First-principles data

Calculations on C26H26S2 (space group P-1) (pressure: 4 GPa) with DFT (LDA) yield a me* of 1.93 m₀. With PBEsol+D3(BJ), we obtain for Al4 Br1 Cl1 I2 Se4 (space group P1) (at the lattice parameters of Al4Te4BrClI2) (remark: doubtful) a me* of 0.59 m₀. Calculations on Ge1 Mg1 S3 (space group C2/c) with DFT (PBEsol) yield a me* of 0.30 m₀. Calculations on Au1 Na1 O2 (space group Cmcm) with AM05 yield a me* of 0.79 m₀. With DFT (r2SCAN), we obtain for Pb3 Se2 Sn3 Te4 (space group C2/m) (remark: doubtful: the gap is so narrow that the bands may be inverted) a me* of 0.12 m₀. Calculations on C2 I4 O2 Pt2 (space group C2/c) (pressure: 2 GPa) with r²SCAN+rVV10 (remark: doubtful) yield a me* of 1.26 m₀. With rVV10, we obtain for C4H4GaI3N2 (space group P-1) (-3.6% biaxial strain in (010), no Poisson relaxation) (remark: doubtful) a me* of 2.70 m₀. With LAK, we obtain for Ga6AlInAs7Sb (space group Cm) (-1.5% uniaxial strain along [001], other dimensions held) a me* of 0.10 m₀.